DFT results

We ran HSE06 (partly with r²SCAN force constants) + T-matrix and Boltzmann transport on zinc substituting for carbon (ZnC) in 3C-SiC (space group F-43m) (1×10²⁰ cm⁻³ defects in the +4 charge state, Zn displaced on relaxation into an interstitial–vacancy-like pair, without phonon–carrier scattering) (remark: the same calculation in r2SCAN missed its lab check on dopants that give free carriers; from a small supercell, whose images affect the defect strongly) and found that its average phonon-defect relaxation rate 1/τ at 2 THz, mass mismatch only is 0.27 ns⁻¹, its average phonon-defect relaxation rate 1/τ at 3 THz, mass mismatch only is 1.7 ns⁻¹, its average phonon-defect relaxation rate 1/τ at 4 THz, mass mismatch only is 7.8 ns⁻¹, its average phonon-defect relaxation rate 1/τ at 6 THz, mass mismatch only is 120 ns⁻¹, its average phonon-defect relaxation rate 1/τ at 8 THz, mass mismatch only is 120 ns⁻¹ and its average phonon-defect relaxation rate 1/τ at 12 THz, mass mismatch only is 53 ns⁻¹.